Computed values

1. monoclinic SnSiGe2 [Pm, no. 6], neutral Sn on the Ge site (next to 3 Ge and 1 Sn), 32-atom cell, from the pure elements: PET-MAD-S 1.6 (machine-learned potential) defect formation energy 0.06 eV
2. orthorhombic Ca2PdPt5Al4 [Cmmm, no. 65]: PBEsol v_t (polycrystal) 2.734 km/s, Θ_D (elastic) 349.7 K